According to ωB97M-V/C-PCM//B3LYP-D4 with no outer waters, the reaction of [Ru(H2O)6]³⁺ with H2PO4⁻ in water to give [Ru(H2PO4)(H2O)5]²⁺ and H2O (ligand, in any protonation state: phosphate) (remark: the same calculation in ωB97M-V/SMD missed its lab check) has a log10 of the complex formation constant at 25 °C of 20.7. At the ωB97M-V//ωB97X-D3(BJ) level, the gas-phase dissociative ionization e⁻ + SiH3(dmp) → SiH2(dmp)⁺ + H + 2 e⁻ (dmp: 3-dimethylaminopropyl) (remark: not checked against measurements) shows a thermodynamic energy threshold E_thr at 0 K of 7.96 eV.